Simulation summary

r²SCAN+U shifted to the HSE06 gap run on TbCrO4 (space group I4122) finished: n(0) = 2.15, electronic contribution to the dielectric constant = 4.62, refractive index n (λ = 589 nm) = 2.49, optical birefringence (λ → ∞) = 0.179, refractive-index anisotropy at 589 nm = 0.175, absorption threshold for vertical transitions at α = 1 μm⁻¹ = 2.31 eV